Calculated properties

| formula | symmetry | case | functional | remark | result | measured |
|---|---|---|---|---|---|---|
| tellurium | P3121 | strained +1.8% in shear between [11-20] and [1-100] | HSE | - | computed band gap Eg 0.95 eV | unstrained Te (P3121): band gap 0.34 eV (crystalline Te) |
| SrMgCoGa2 | P4/mmm | ↑↓↑↓ spin stacking of (100) planes | r²SCAN | doubtful: the average over energy may be far from the value at the Fermi level itself, and can even change the other way | D(E) averaged from about 0.4 eV below to about 0.4 eV above EF 0.530 states/eV per atom | - |
| CaB2Se4 | Cccm | lattice fixed to that of CaB2S4 | MACE-MPA-0 (machine-learned potential) | - | bulk modulus K 84 GPa | - |
| VPt2Al4 | R-3m | +2% [1-100] uniaxial strain | GGA-PBEsol | not the ground state | D(E) averaged from about 0.4 eV below to about 0.4 eV above EF 0.502 states/eV per atom; ΔE vs. the undeformed cell 4.126 meV/atom; uniaxial normal stress (compression negative) 4.260 GPa | - |
| YCrPt6 | P4/mmm | - | HSE12s | - | computed band gap Eg 0.00 eV | - |
| PuNTe | P4/nmm | +3% biaxial strain in the (001) plane, other dimensions held | PBEsol+SOC | - | D(E) averaged from about 0.2 eV below to about 0.2 eV above EF 1.818 states/eV per atom; largest local magnetic moment (spin contribution) 3.549 Bohr magnetons; maximum absolute m_orb over all atomic sites 1.493 Bohr magnetons | - |
| Ti3Co3GeSi2 | P-6 | -1.5% [0001] uniaxial strain | r²SCAN | - | cell parameter a 6.067 Å; unit-cell parameter c 3.640 Å; volumetric mass density 6.428 g/cm3; nearest-neighbor distance averaged over all atoms 2.404 Å; distance from silicon to the closest atom in its first coordination shell 2.322 Å; maximum first-shell Si–neighbour separation r_max 2.595 Å | - |
| CaLaBiZrO6 | R3 | - | GGA-PBEsol | - | onset energy of strong light absorption (abs. coeff. 10/μm) 3.856 eV; 589 nm reflectivity 17.16 %; refractive index at a wavelength of 589 nm 2.415; extinction coefficient κ (λ = 589 nm) 0.000; refractive index at a wavelength of 193 nm 2.061; extinction coefficient κ (λ = 193 nm) 1.686 | - |